Computed values

| Crystal | Case | Theory | Remark | Result |
|---|---|---|---|---|
| α-cristobalite SiO2(101) with a surface fluorine density of 4.9 nm⁻² | etch step (*O)2SiF2 + HF(g) + NH3(g) → (*O)SiF3 + *OH + NH3(g) (HF breaking the Si-O back bond, with NH3 as the proton's relay; once the site has reacted with 1 HF), 1.63 nm² surface cell | HSE06-D3(BJ)//r²SCAN+rVV10 with a CCSD(T) cluster correction | r2SCAN+rVV10 missed its lab check on barriers; a barrierless path may exist; a higher saddle may lie on the way; the saddle covers only a later part of the step; the saddle covers only part of the step | reverse barrier from the adsorbed products 0.25 eV |
| •Ge≡Ge3 defect near the GeO2/Ge(111) interface | 1.0 Å into the Ge from interface 1, total charge 0, reaction: Ge• + H2 → Ge-H + H | r²SCAN | one path at one site in one model; the released atom ends up bonded, not free; may include a change elsewhere in the stack; not checked against measurements | energy of the transition state relative to the final state 0.87 eV |
| clean ZnS(110) in the B3 (zinc-blende) structure | etch step *ZnCl + HCl(g) → *ZnCl-Cl + H (on 1 S) (HCl splitting its H-Cl bond; once the site has reacted with 1 HCl), 1.22 nm² surface cell | r²SCAN+rVV10 | not checked against measurements; a barrierless path may exist; a higher saddle may lie on the way; the saddle covers only a later part of the step; the saddle covers only part of the step | activation barrier in the reverse direction 0.04 eV |
| hydroxylated (-111) surface of monoclinic HfO2, bearing 2.3 terminal and 2.3 bridging OH groups per square nanometre | reaction O-GaEt2* + H2O → O-GaEt(OH)* + C2H6 (co-reactant's ligand exchange; following O-H* + GaEt3 → O-GaEt2* + C2H6; the grafted Ga is bonded to one O and one OH of the surface), 1.31 nm² surface cell | HSE06-D3(BJ)//r²SCAN+rVV10 | r2SCAN+rVV10 missed its lab check on barriers; a higher saddle may lie on the way; the barrier may be largely the molecule's release from another site; the saddle covers only a later part of the step; the saddle covers only part of the step | reverse barrier from the adsorbed products 1.95 eV |
| (2×1)-reconstructed Si(100) carrying one I on every dimer atom | etch step (*Si)2(*SiI)SiI → the surface without it + SiI2(g) (SiI2 leaving, with its neighbour's I), 1.18 nm² surface cell | r²SCAN+rVV10 | this method missed its lab check on barriers; for the first to leave a perfect terrace; includes the strain of a crowded layer; the product is barely a minimum; the saddle may be that of another motion | reverse barrier from the adsorbed products 0.01 eV |
| bare (10-10) surface of wurtzite ZnO | ligand transfer O* + TiF4 → O-TiF3* + F*, which hands F to a top Zn atom (originally bonded to 3 O), 1.34 nm² surface cell | HSE06-D3(BJ)//r²SCAN+rVV10 | not checked against measurements; a higher saddle may lie on the way; includes a rearrangement of the surface; the ligand ends on another atom; the saddle may be that of another motion | activation barrier in the reverse direction 0.89 eV |
| a regular Si-O bond near the interface of nitrided SiO2 on Si(001) | 0.9 Å into the amorphous SiO2 from interface 1, total charge 0, reaction: among the atoms of Si-O + H2O, a step that breaks O-H and forms Si-O and O-H | r²SCAN+rVV10 | one path at one site in one model; a more direct path may be much lower; a higher saddle may be missing; not checked against measurements | energy of the transition state relative to the final state 0.52 eV |
| three-coordinated Ge defect (2 × Ge, 1 × O neighbors) near the interface of Ge(001) with SiO2 | 0.6 Å into the Ge from interface 1, total charge 0, reaction: Ge• + HCl → Ge-Cl + H | HISS | one path at one site in one model; a route with other bond changes is lower; the released atom ends up bonded, not free; an end point may not be fully relaxed; may include a change elsewhere in the stack; more than one step, with one saddle converged; not checked against measurements | energy of the transition state relative to the final state 0.95 eV |
| Ge(100)-(2×1), with one Br on each dimer atom | etch step (*Ge)GeBr3 + HBr(g) → *GeH + GeBr4(g) (HBr breaking the last Ge-Ge back bond; once the site has reacted with 2 Br2), 1.28 nm² cell | RPBE//r²SCAN+rVV10 | r2SCAN+rVV10 missed its lab check on barriers; a barrierless path may exist; a higher saddle may lie on the way; includes the strain of a crowded layer; may include the relief of strain in an etched pit; other bonds change too; the saddle covers only a later part of the step; the saddle covers only part of the step | reverse barrier from the adsorbed products 2.87 eV |
| pristine GaSb(110) | etch step *Ga + *SbH2 + HBr(g) → *Ga-Br + SbH3(g) (HBr turning SbH2 into SbH3; once the site has reacted with 2 HBr), 1.58 nm² surface cell | HSE06-D3(BJ)//r²SCAN+rVV10 | not checked against measurements; a higher saddle may lie on the way; the barrier may be largely the molecule's release from another site; the saddle covers only a later part of the step; the saddle covers only part of the step | reverse barrier from the adsorbed products 0.33 eV |
| a Si dangling bond (backed by two Si and one Ge) near the interface of SiO2 on Si0.5Ge0.5(001) strained to Si | 0.8 Å into the Si0.5Ge0.5 from interface 2, total charge 0, reaction: Si-H + HF → Si-F + H2 | RPBE | one path at one site in one model; not checked against measurements | energy of the transition state relative to the final state 1.56 eV |
| bare α-Al2O3(1-102) | etch step *AlCl2 + HCl(g) → *AlCl2-Cl + H (on 1 Cl) (HCl splitting its H-Cl bond; once the site has reacted with 2 HCl), 1.22 nm² cell | RPBE//r²SCAN+rVV10 | not checked against measurements; a lower path may exist; other bonds change too; the product isn't quite the equation's | backward activation energy E_a,b 0.46 eV |
| AlN(10-10) passivated with a single NH2 on every outermost Al and a single H on every outermost N | etch step *Al + *NH2 + HCl(g) + H2O(g) → *Al-Cl + H2O(g) + NH3(g) (HCl turning NH2 into NH3, with H2O as the proton's relay), 0.93 nm² surface cell | rev-vdW-DF2//r²SCAN+rVV10 | not checked against measurements; a higher saddle may lie on the way; the saddle covers only a later part of the step; the saddle covers only part of the step | reverse barrier from the adsorbed products 0.79 eV |
| Si0.5Ge0.5(100)-2×1 with one Cl saturating the dangling bond of each dimer atom | etch step (*Si)SiCl3 + HCl(g) → *SiH + SiCl4(g) (HCl breaking the last Si-Si back bond; once the site has reacted with 2 HCl), 1.22 nm² cell, at the silicon atom that initially has bonds of 2.04, 2.04 and 2.04 Å to chlorine and 2.38 Å to silicon and loses the 2.38 Å bond | r²SCAN+rVV10 | this method missed its lab check on barriers; a higher saddle may lie on the way; a lower path may exist; includes the strain of a crowded layer; may include the relief of strain in an etched pit; one random arrangement of the alloy | reverse barrier from the adsorbed products 3.43 eV |
| bare monoclinic WO3(001) | etch step HF(g) → F (on 1 W) + H (on 1 O) (HF splitting its H-F bond, starting over W and O), 1.08 nm² cell | r²SCAN+rVV10 | not checked against measurements; the product is barely a minimum | activation barrier in the reverse direction 0.02 eV |
| F/H-terminated GaN(10-10) (one F per surface Ga, one H per surface N) | etch step *GaF + HF(g) → *GaF-F + H (on 1 N) (HF splitting its H-F bond), 0.99 nm² surface cell | rev-vdW-DF2//r²SCAN+rVV10 | not checked against measurements; a higher saddle may lie on the way; the saddle covers only a later part of the step; the saddle covers only part of the step | backward activation energy E_a,b 0.95 eV |
| clean strained Si(001)-(2×1), ε_∥ = +1.5% | reaction As (adatom) + Si (top layer) → As (top layer) + Si (adatom) (an adatom's exchange into the top layer), 2.44 nm² surface cell | RPBE//r²SCAN+rVV10 | not checked against measurements; a bare dimer is flat rather than buckled in some state; a structure isn't fully relaxed; on this stretched face a flat dimer may be lower; the path was followed in a higher electronic state | back-reaction barrier (largest minimum-to-saddle climb) 1.58 eV |
| bare W(110) facet | reaction MoO2Cl2 → MoOCl2* + O* (dissociative adsorption), 1.13 nm² surface cell | rev-vdW-DF2//r²SCAN+rVV10 | r2SCAN+rVV10 missed its lab check on barriers; a barrierless path may exist; a higher saddle may lie on the way; a lower path may exist; a structure isn't fully relaxed; the saddle covers only a later part of the step; the saddle covers only part of the step | ΔE‡_rev 0.15 eV |
| beta-Si3N4 (0001) surface, 6.0 NH2/nm² + 6.0 NH/nm² | reaction N-H* + VCl4 → N-VCl3* + HCl (first ligand exchange), 1.50 nm² surface cell | HSE06-D3(BJ)//r²SCAN+rVV10 | r2SCAN+rVV10 missed its lab check on barriers; a lower path may exist; other bonds change too | reverse barrier from the adsorbed products 1.28 eV |
| bare InAs(110) | etch step *InCl + Cl2(g) → *InCl-Cl + Cl (on 1 As), where Cl is shared with In (Cl2 splitting its Cl-Cl bond; once the site has reacted with 1 Cl2), 1.57 nm² cell | r²SCAN+rVV10 | not checked against measurements; a barrierless path may exist; a higher saddle may lie on the way; a lower path may exist; the saddle covers only a later part of the step; the saddle covers only part of the step | activation barrier in the reverse direction 0.18 eV |
| N vacancy near the interface of SiO2 on polar Al0.25Ga0.75N surfaces | 5.9 Å into the Al0.25Ga0.75N from interface 2, the N face, (000-1), of Al0.25Ga0.75N against SiO2, total charge +2, reaction: H in the N vacancy → the vacancy + H on a nearby anion | HSE06 | one path at one site in one model; the products have a lower arrangement; not checked against measurements | energy of the transition state relative to the final state 0.82 eV; energy difference between final and initial states, E_f − E_i 1.57 eV |
| hydroxylated β-Ga2O3(010), with 5.8 terminal OH and 5.8 bridging OH per nm² | etch step *Ga + *OH + HF(g) + H2O(g) → *Ga-F + H2O(g) + H2O(g) (HF turning OH into H2O, with H2O as the proton's relay), 1.37 nm² cell | HSE06-D3(BJ)//r²SCAN+rVV10 | not checked against measurements; a barrierless path may exist; a higher saddle may lie on the way; the saddle covers only a later part of the step; the saddle covers only part of the step | reverse barrier from the adsorbed products 0.13 eV |
| monoclinic-phase ZrO2(-111) after fluorination, 18.0 F·nm⁻² | etch step HF(g) → F (on 1 Zr) + H (on 1 O), with the surface's Zr-F and Zr-F formed, and O-Zr and Zr-F parted (HF splitting its H-F bond, starting over Zr and O), 1.33 nm² surface cell | HSE06-D3(BJ)//r²SCAN+rVV10 | not checked against measurements; a higher saddle may lie on the way; the saddle covers only a later part of the step; the saddle covers only part of the step; the surface is metastable, as it has a lower form | backward activation energy E_a,b 0.26 eV |
| otherwise H-covered 3C-SiC(001)-2×1 | reaction SiH3* + H* → SiH2* + H2(g) (elimination from an adsorbed fragment; the group's H leaves with the other site's H) at the two atoms of one dimer (Si-SiH3 and Si-H), 1.52 nm² cell | rev-vdW-DF2//r²SCAN+rVV10 | not checked against measurements; the path's product lies well above the lowest | reverse barrier from the adsorbed products 0.17 eV |